Compound, System, Theory, Remark, Molecular adsorption energy (negative if bound) [eV]
clean (0001) surface of ruthenium, "tricarbonyl(trimethylenemethane)ruthenium adsorbed on a full inhibitor layer of 1-hexyne (bound by BuCCH → C6H9* + ½ H2; 6.3 per nm²), less one molecule per cell,, A = 1.57 nm² per cell", rev-vdW-DF2//r2SCAN+rVV10, not checked against measurements, -0.36
amorphous SiO2 with 4.1 Si-CH3 per nm², "HfCl4 adsorbed, 1.45 nm² cell", HSE06-D3(BJ)//r2SCAN+rVV10, not checked against measurements; one patch of a glass that a learned potential made; the slab may have a lower form, -1.05
amorphous Si3N4 with 4.3 NH2 and 4.3 NH per nm², "bis(ethylcyclopentadienyl)ruthenium adsorbed on a full inhibitor layer of 2,2,6,6-tetramethyl-3,5-heptanedione (enol) (bound by Hthd + NH2* → C11H19O2* + NH3; 1.7 per nm²), 1.16 nm² cell", rev-vdW-DF2//r2SCAN+rVV10, not checked against measurements; one patch of a glass that a learned potential made; the slab has a lower form, -0.73
"clean, unfunctionalized surface of amorphous Al2O3", "methoxo(methyl)bis(methylcyclopentadienyl)hafnium adsorbed, A = 1.11 nm² per cell", HSE06-D3(BJ)//r2SCAN+rVV10, not checked against measurements; one patch of a glass that a learned potential made; the adsorbed molecule has a nearly broken bond, -3.01
clean TiN(100), "MoCl5 adsorbed on a full inhibitor layer of aniline (bound by aniline → C6H6N* + ½ H2; 4.5 per nm²), A = 1.78 nm² per cell", r2SCAN+rVV10, "not checked against measurements; it binds more strongly between the inhibitors; its electronic state is in doubt; the adsorbed precursor is ionized, so this holds only at about one per cell", -1.22
clean (110) surface of molybdenum, "MoO2Cl2 adsorbed on a full inhibitor layer of hexafluoroacetylacetone (enol) (bound by Hhfac → C5HO2F6* + ½ H2; 2.6 per nm²), less one molecule per cell,, A = 1.54 nm² per cell", optB88-vdW//r2SCAN+rVV10, not checked against measurements, -3.37
clean (110) surface of tungsten, "bis(tert-butylimido)bis(dimethylamido)molybdenum adsorbed on a full inhibitor layer of acetylacetone (enol) (bound by Hacac → C5H7O2* + ½ H2; 2.7 per nm²), A = 1.48 nm² per cell", r2SCAN+rVV10, not checked against measurements, -0.90